Calculated properties

## otherwise adsorbate-free InN(11-20) surface, reaction NH3(g) + CH3* → NH2* + CH4(g) (exchange with a surface group; the molecule's H atom bonds to the surface group's C atom, and the rest of the molecule stays on the surface) at a surface In atom, H on an adjacent N, 1.40 nm² surface cell
transition-state theory on r2SCAN+rVV10 results
remark: not checked against measurements
log10 of the number of barrier crossings per second per free site from the gas at 1 Torr, 550 °C: 1.3
log10 of the number of barrier crossings per second per free site from the gas at 1 Torr, 700 °C: 1.4
log10[k(400 °C)/s⁻¹], starting from the adsorbed state: 0.9
log10[k(550 °C)/s⁻¹], starting from the adsorbed state: 3.1
log10[k(700 °C)/s⁻¹], starting from the adsorbed state: 4.5

## Ga2O3 in the amorphous phase, Ga atom (with a share of the trapped electrons; neighbours O at 1.87, 1.88 and 1.91 Å; nearest metal Ga at 2.50 Å; 1.5 Å from the defect) at an O vacancy (charge 0; the missing O was bonded to 3 Ga; nearest metals Ga at 1.5 Å, Ga at 1.6 Å, Ga at 2.1 Å, Ga at 3.2 Å and Ga at 3.4 Å)
r²SCAN results
remark: such values missed their lab check; a learned potential made the glass
C_Q (e²qQ/h) of ⁷¹Ga: -19.1 MHz
quadrupolar asymmetry: 0.54

## hydroxylated α-quartz SiO2(0001) with 9.7 geminal Si–OH per nm², band of the O-H stretch of weakly hydrogen-bonded OH bonded to Si (one mode per cell) at the reacting site after the step O-H* + HfCl4 → O-HfCl3* + HCl, lateral cell size 1.4 nm²
r2SCAN+rVV10 results
remark: not checked against measurements; the product may have lower forms
infrared intensity per cell for polarization perpendicular to the surface: 73 km/mol

## isolated slab with 4 metal-atom layers built from bulk ferroelectric Pca21 Hf0.5Zr0.5O2 in the (010) orientation, polar axis along c, alternating Hf and Zr planes, clean surfaces
one-shot HSE06 on r2SCAN+rVV10 orbitals and geometries results
remark: not checked against measurements; it may have no barrier to the lower form; only metastable
surface energy γ (mean of both faces): 1.81 J/m²
energy measured from that of the bulk P21/c monoclinic structure: 818.1 meV per cation

## homogeneous gas reaction in which Pt(CH2CHCH2)2 and BH3 swap ligands to yield PtH(CH2CHCH2) and BH2CH2CHCH2
ωB97M-V//ωB97X-D3(BJ) results
transmission coefficient κ (Eckart tunneling, highest TS, 100 °C): 1
transmission coefficient κ (Eckart tunneling, highest TS, 200 °C): 1
transmission coefficient κ (Eckart tunneling, highest TS, 300 °C): 1
transmission coefficient κ (Eckart tunneling, highest TS, 400 °C): 1

## additional iridium atom in the amorphous Si4O5N2 matrix, Fermi level at the middle of the band gap
r²SCAN results
remark: not checked against measurements; a learned potential made the glass
energetically favored charge state: 0.00 e

## 4H-SiC [P6_3mc], carbon-site fluorine neighboring a carbon-on-silicon antisite defect, 4H polytype, charge 0, spin 1/2, on the hexagonal site of Si and the quasi-cubic site of C, about Cs symmetry, nucleus: C with 3 C at 1.57 Å, part of the defect and with the most spin
r2SCAN on HSE06 geometries results
remark: in a test radical the isotropic part was over 25% off the all-electron value
isotropic HFCC for ¹³C: 166 MHz
dipolar part of the ¹³C hyperfine interaction, (A∥ − A_iso)/2: 67.6 MHz

## regular Si–O bond near the SiO2/Si0.75Ge0.25(001) interface, with the Si0.75Ge0.25 strained to Si, 0.8 Å into the amorphous SiO2 from interface 1, total charge 0, reaction: Si-O + HF → Si-F + H-O
r²SCAN results
remark: one path at one site in one model; only H's modes are counted, with one too many at the saddle; not checked against measurements
zero-point energy correction to the forward activation energy, with hydrogen: -0.063 eV
ΔE_ZPE‡ (forward, D): -0.044 eV
zero-point vibrational energy correction to the reverse activation barrier, ordinary hydrogen (¹H): -0.082 eV
change in reverse barrier height due to zero-point energy, D case: -0.058 eV
ΔE_ZPE (reaction, H): 0.019 eV
zero-point energy correction to the reaction energy, with deuterium: 0.014 eV

## diffusive transport of titanium along the Σ5[001](210) symmetric tilt GB in tungsten (bcc)
GGA-PBEsol results
remark: the same calculation in r2SCAN missed its lab check; may depend on the cell's width
minimum activation energy over directions, referenced to bulk diffusion: -2.33 eV
activation energy of the triple product sδD_gb minus that of bulk diffusion (easiest direction): -2.33 eV

## RuAl [Pm-3m], unsupported nanowire of diameter 0.44 nm with its axis along [111], made, longitudinal transport at 300 K, one 6-atom Al3Ru3 unit per period
r²SCAN results
remark: not checked against measurements; magnetic here, unlike the bulk, perhaps spuriously; another spin state competes; another spin state is nearly tied, and may conduct very differently
Sharvin conductance: 1.49 G₀
G_ballistic/A: 0.747 ×10¹⁵ S/m²
specific ballistic conductance (G/A) divided by its bulk value: 0.538
σ/σ_bulk (same constant τ): 0.421
relative contribution of the majority spin channel to the total ballistic conductance: 7 %

## a-Ga-Zn-O (cation ratio Ga:Zn = 2:1), O atom (bonded to 2 Ga and 1 Zn; to 3 Ga and 1 Zn without the defect; 2.04 Å from the defect) at an O vacancy (charge +2; the missing O was bonded to 2 Ga and 1 Zn; nearest metals Zn at 1.7 Å, Ga at 2.2 Å, Ga at 2.6 Å, Ga at 3.1 Å and Zn at 3.1 Å)
HSE06 on r2SCAN geometries results
remark: such values missed their lab check; a learned potential made the glass; includes a lasting rearrangement of the glass; the sign means little, as η is near 1
electric quadrupole coupling constant C_Q of the O-17 nucleus: -3.97 MHz

## am-HfO2 with a surface OH concentration of 6.7 per nm², O atom (bonded to H and Si, and to Hf of the surface; donating an H bond to O) of intact adsorbed SiMe3(OH), surface coverage 0.84 nm⁻²
PBEsol ΔSCF on r2SCAN+rVV10 geometries results
remark: its lab check passed, but had no case like this; one small patch, and a learned potential made the glass
O 1s binding energy (referenced to the vacuum level of the adsorbate-free surface, calibrated to one measured line): 536.82 eV
oxygen 1s core-electron binding energy shift (ΔCEBE) from the same level in the substrate: 2.31 eV

## Ge-Ge scission by HF2⁻(aq) (Ge model cluster: Ge(OH)2F-GeH3), 3 additional explicit waters, etchant concentration 1 mol/L, associative mechanism, alternative to the lowest-energy path located
LC-ωPBE-D3(BJ)/SMD//B3LYP-D4 results
remark: this method missed its lab check; the vibrations don't confirm a saddle; ωB97M-V's barriers for Ge and SiGe are far above those from measured etch rates
effective activation Gibbs energy at 25 °C (maximum rise above the lowest preceding minimum, reactants included): 165.2 kJ/mol

## Nb4N3 [I4/mmm], palladium interstitial
PBEsol on r2SCAN geometries results
remark: not checked against measurements
heat of solution of Pd from bulk palladium: 3.90 eV

## amorphous In-Ga-Zn-O (In:Ga:Zn = 1:3:2), Ga atom (bonded to 4 O; 3.30 Å from the defect) at an O vacancy with one H 3.8 Å away (charge -1; as H on metal; the missing O was bonded to 3 Ga; the metals nearest to the vacant site are Ga at 1.4 Å, In at 2.1 Å, Zn at 2.4 Å, Ga at 3.3 Å and Ga at 3.4 Å)
LAK on r2SCAN geometries results
remark: such values missed their lab check; a learned potential made the glass; metals trap two of the electrons, and in HSE06 such forms are almost never as stable as charge +1
C_Q (e²qQ/h) of ⁷¹Ga: -13.5 MHz

## adsorbate-free InSb(110), reaction SiH4(g) → SiH3* + H* (dissociative adsorption; SiH3 goes to the Sb atom and H to the In atom) at two bonded surface atoms (bare In and bare Sb), 1.80 nm² slab cell
transition-state theory on RPBE//r2SCAN+rVV10 results
remark: r2SCAN+rVV10 missed its lab check on barriers
log10 of the number of barrier crossings per second per free site from the gas at 1 Torr, 300 °C: -10.9
log10 of the number of barrier crossings per second per free site from the gas at 1 Torr, 400 °C: -8.8
log10 of the number of barrier crossings per second per free site from the gas at 1 Torr, 500 °C: -7.3

## reaction NiCp(NO)* → Ni(Cp)* + NO* on Ni-terminated δ-Ni2Si(100) (axes b < a < c) precovered with 4.8 I per nm², simulation cell of 1.05 nm² in the surface plane
rev-vdW-DF2 results
remark: this method missed its lab check on clean surfaces' barriers; no saddle was found on the path; it binds differently on the clean surface
highest energy along the proposed pathway minus the clean-surface value, both relative to the gas phase: 1.18 eV

## CaF2 [Fm-3m], fluorine interstitial neighboring calcium-site yttrium, minimum-energy configuration at every charge state
HSE results
remark: the supercell may bias an open shell's anisotropy; not checked against measurements
minimum dE_f/dε over defect orientations for biaxial tensile strain in the (001) plane, q = +1, EF at the VBM: -55 meV/%
maximum dE_f/dε over defect orientations for biaxial tensile strain in the (001) plane, q = +1, EF at the VBM: -48 meV/%
rate of change of the formation energy with uniaxial-stress tensile strain along [110], q = +1, Fermi energy at the valence band edge, lowest value over orientations: -28 meV/%
upper limit over orientations of the formation energy vs. tensile strain slope, uniaxial stress along [110], charge +1, Fermi energy at the valence band edge: 3 meV/%

## RhAl [Pm-3m], V_Al–I complex, I coordinated by 8 Rh and 6 Al, vacancy formation energy included, I referenced to I2 gas and removed Al to elemental Al
r2SCAN+rVV10 on rescaled r2SCAN geometries results
remark: not checked against measurements
solution energy without ZPE correction: 6.96 eV
E_sol incl. r2SCAN ZPE: 6.98 eV

## alpha-Al2O3 [R-3c], aluminum-site zinc neighboring aluminum-site gallium, charge +1, spin 1, about C1 symmetry, nucleus: O with 3 Al at 1.89 to 2.03 Å and 1 Zn at 2.23 Å, with the most spin
r2SCAN on HSE06 geometries results
remark: HSE06, which gave the structure, may spread the hole too far
¹⁷O quadrupolar coupling constant CQ: -7.78 MHz
net spin within the atom's Voronoi cell: 0.467 electrons

## Cu2Al3 [P-3m1], free-standing (10-10) slab, 2.91 nm thick,, 25 atomic planes thick, aluminum outermost on each side
PBEsol on rescaled r2SCAN geometries results
remark: this method missed its lab check on elements' work functions
work function: 4.37 eV

## MgO, magnesium-site rhenium, charge state -1, free-carrier scattering neglected, defect concentration 1 × 10²⁰ cm⁻³
r2SCAN + T-matrix and Boltzmann transport results
remark: this method missed its lab check on dopants that give free carriers; the defect's scattering is probably a little low
mode-averaged phonon-defect scattering rate at 2 THz with only the interatomic force constants (IFCs) perturbed: 1.1 ns⁻¹
mode-averaged phonon-defect scattering rate at 3 THz with only the interatomic force constants (IFCs) perturbed: 6.4 ns⁻¹
mode-averaged phonon-defect scattering rate at 4 THz with only the interatomic force constants (IFCs) perturbed: 26 ns⁻¹
mode-averaged phonon-defect scattering rate at 6 THz with only the interatomic force constants (IFCs) perturbed: 140 ns⁻¹
mode-averaged phonon-defect scattering rate at 8 THz with only the interatomic force constants (IFCs) perturbed: 120 ns⁻¹
mode-averaged phonon-defect scattering rate at 12 THz with only the interatomic force constants (IFCs) perturbed: 150 ns⁻¹

## bare Co(0001), ordered monolayer of the carboxylic acid C7H5F9O2 (R-COOH → RCOO* + ½ H2, R = 1H,1H,2H,2H-perfluorohexyl), 3.17 molecules per nm², 1 per cell
BEEF-vdW on rev-vdW-DF2 geometries results
remark: this kind of calculation missed its lab check; such changes were mostly too negative
work function shift relative to the uncoated surface: -0.08 eV

## Al3Hf [I4/mmm], free-standing (112) slab, 0.94 nm thick,, D0_22, 4 atomic layers thick, T = 300 K, transport along [1-10]
PBEsol + non-self-consistent spin-orbit coupling on rescaled r2SCAN geometries results
remark: not checked against measurements
ballistic conductance per unit width at E − EF = -0.2 eV: 4.20 G₀/nm
ballistic conductance per unit width at E − EF = -0.1 eV: 4.68 G₀/nm
ballistic conductance per unit width at E − EF = +0.1 eV: 4.27 G₀/nm
ballistic conductance per unit width at E − EF = +0.2 eV: 4.34 G₀/nm

## gaseous GaMe(iBu), name: isobutyl(methyl)gallium
G0W0@ωB97X-D3(BJ)//ωB97X-D3(BJ) results
remark: not checked against measurements
EB of occupied level 13 (numbered from the HOMO, degenerate levels grouped): 21.8 eV
EB of occupied level 14 (numbered from the HOMO, degenerate levels grouped): 22.2 eV
EB of occupied level 15 (numbered from the HOMO, degenerate levels grouped): 25.3 eV
EB of occupied level 16 (numbered from the HOMO, degenerate levels grouped): 25.5 eV

## ZnO, zinc-site sodium neighboring zinc-site gallium, charge 0, C1 symmetry, local vibrational mode: the highest of 3 found about its light atoms, mostly of atoms other than the defect's Na
r²SCAN results
remark: the defect has a further local mode, which wasn't calculated
normalized kinetic energy distribution (KED) weight in the mode for a neighboring O atom 2.21 Å away from the defect's Na: 0.79
squared amplitude of the normalized mass-weighted eigenvector on a Ga atom close to the defect: 0.07
normalised kinetic energy distribution (KED) weight of the O atom contributing more to the mode out of 2 nearby: 0.05
normalised kinetic energy distribution (KED) weight of the O atom contributing less to the mode out of 2 nearby: 0.02

## a-In-Zn-O (cation ratio In:Zn = 1:3), Zn atom (with a share of the trapped electrons; neighbours O at 1.88, 1.97 and 2.13 Å; nearest metal In at 2.50 Å; 1.91 Å from the defect) at an O vacancy with one H 3.4 Å away (charge -1; as H on metal; the missing O was bonded to 4 Zn; the metals nearest to the vacant site are In at 1.8 Å, Zn at 1.9 Å, Zn at 1.9 Å, Zn at 2.7 Å and Zn at 3.1 Å)
r²SCAN results
remark: such values missed their lab check; a learned potential made the glass; it may ionize in a larger cell; metals trap two of the electrons, and in HSE06 such forms are almost never as stable as charge +1
⁶⁷Zn C_Q: 25.6 MHz
quadrupolar asymmetry: 0.81

## elimination of one (CH3)3CN ligand from surface-bound Mo((CH3)3CN)2(N(CH3)2)2, leaving Mo((CH3)3CN)(N(CH3)2)2* and (CH3)3CN* on Mo(321) with a 16.2 B/nm² precoverage, simulation cell of 1.67 nm² in the surface plane
r2SCAN+rVV10//rev-vdW-DF2 results
remark: the same calculation in rev-vdW-DF2 missed its lab check on clean surfaces' barriers; the barrier may be far too high, as the path may not begin at the reactant's lowest pose; the surface itself rearranges; only an estimate, as no saddle converged
TS energy vs. gas-phase reactant: -3.50 eV

## AlN, aluminum-site scandium neighboring aluminum-site gallium, charge 0, atom: N with 2 Al at 1.87 Å, 1 Ga at 1.93 Å and 1 Sc at 2.07 Å, 1.9 Å from the defect
r²SCAN results
net Bader charge on N in the ground state: -2.07 e
defect-induced change in the Bader charge on nitrogen: 0.34 e

## out-diffusion of H at Si-terminated MnP-structured RhSi(011), axes b < a < c, the most weakly bound atom of an adsorbed layer of 10.1 H atoms/nm² (8 per cell), with the others left on the surface, from its most stable site 2.15 to 4.3 Å deep to that up to 2.15 Å deep, no tunneling
RPBE + harmonic transition-state theory on rescaled rev-vdW-DF2 geometries and vibrations results
remark: not checked against measurements
decadic logarithm of the 200 °C rate coefficient in s⁻¹: 9.8
decadic logarithm of the 300 °C rate coefficient in s⁻¹: 10.4
decadic logarithm of the 400 °C rate coefficient in s⁻¹: 10.9

## gaseous WHEt5, name: pentaethylhydridotungsten
binary-encounter-Bethe (BEB) theory on G0W0 levels//ωB97X-D3(BJ) results
remark: not checked against measurements
electron collisional ionisation rate coefficient in a Maxwellian plasma with kT_e = 2 eV: 1.3e-15 m³/s
electron collisional ionisation rate coefficient in a Maxwellian plasma with kT_e = 3 eV: 9.9e-15 m³/s
electron collisional ionisation rate coefficient in a Maxwellian plasma with kT_e = 5 eV: 6e-14 m³/s
electron collisional ionisation rate coefficient in a Maxwellian plasma with kT_e = 10 eV: 2.9e-13 m³/s

## La+V co-substituted HfO2 with the tetragonal P42/nmc structure (cation-site fractions: 9.38% La, 9.38% V), zero stress, one Hf26La3V3O64 special quasirandom structure (SQS)
DFT-LDA results
remark: the same calculation in r2SCAN+rVV10 missed its lab check; the tetragonal cell is distorted, and is tetragonal only on average
mean static dielectric constant at fixed strain: 32.7
smallest principal static relative permittivity, strain-clamped: 24.2
intermediate principal component of the static permittivity tensor (clamped): 34.5
greatest principal value of the static relative permittivity tensor at zero strain change: 39.3